DFT results

Formula  Symmetry  System  Functional  Result
AgGaSe2O8  C2/m, #12  -3% biaxial strain in the (001) plane  r²SCAN  energy relative to the unstrained cell 11.27 meV/atom; mean in-plane stress, positive in tension -4.656 GPa
Zn4SSe3  P3m1, #156  -1.5% biaxial strain in the (0001) plane  HLE16  mean electronic relative permittivity 4.903; long-wavelength refractive index (mean over directions) 2.214